Calculated properties

Calculations on Sc2TiO5 (space group Cmcm) with r²SCAN yield an electron effective mass of 3.48 m_e.

With HSEsol, we obtain for a (10-10) film of Y2RhGa3 (about 14 Å thick (on the ordered crystal's own axes)) a density of states within about 0.2 eV of the Fermi level of 0.337 states/eV per atom.